Computed values

| formula | symmetry | system | theory | calculated energy gap [eV] |
|---|---|---|---|---|
| RbMnSe2 | C2/c | - | PBEsol+DMFT | 0.00 |
| LiBeP | P63/mmc | - | DFT-HSE06 | 2.19 |
| Mg3YTe4 | Cmmm | +2% biaxial strain parallel to (001) | WC | 0.00 |
| Rb2CrCl2Br2 | I4/mmm | - | r2SCAN+SOC | 0.00 |